Calculated properties

## decomposition of *Ir(CH$_2$CHCH$_2$)(CO)$_3$ to *Ir(CH$_2$CHCH$_2$)(CO)$_2$ and *CO on CH$_2$CHCH$_2$-modified Ir(211) (CH$_2$CHCH$_2$ coverage 2.2 nm⁻²), surface cell area 1.82 nm²
harmonic transition-state theory on optB88-vdW//rev-vdW-DF2 results
remark: the same calculation in rev-vdW-DF2 missed its lab check on clean surfaces' barriers; may be too fast, as any rise to the separated fragments isn't counted
log10 of the reactive sticking probability at 300 °C, assuming no blocking by the layer: 0.0

## MoOCl$_4$* → MoOCl$_3$* + Cl* on Mo(110) precovered with 14.3 Al/nm², surface cell area 1.12 nm²
harmonic transition-state theory on rev-vdW-DF2 results
remark: this method missed its lab check on clean surfaces' barriers; may be too fast, as any rise to the separated fragments isn't counted
log10 γ at 300 °C, γ = reaction probability per gas-surface collision: 0.0

## HCHO* → HCO* + H* on Ru(0001) at a MeCp precoverage of 1.9 nm⁻², surface cell area 1.59 nm²
harmonic transition-state theory on optB88-vdW//rev-vdW-DF2 results
remark: the same calculation in rev-vdW-DF2 missed its lab check on clean surfaces' barriers; any barrier to entering the layer is left out
log10 of the reactive sticking probability at 300 °C, assuming no blocking by the layer: 0.0

## reaction Rh(CH2CHCHCH2)(Cp)* → Rh(cyclo[CCHCHCHCH])(CH2CHCHCH2)* + H* on Rh(111) precovered with 1.9 (Cp) per nm², surface cell area 1.57 nm²
harmonic transition-state theory on RPBE//rev-vdW-DF2 results
remark: may be too fast, as any rise to the separated fragments isn't counted
log10 of the reactive sticking probability at 300 °C, assuming no blocking by the layer: -23.3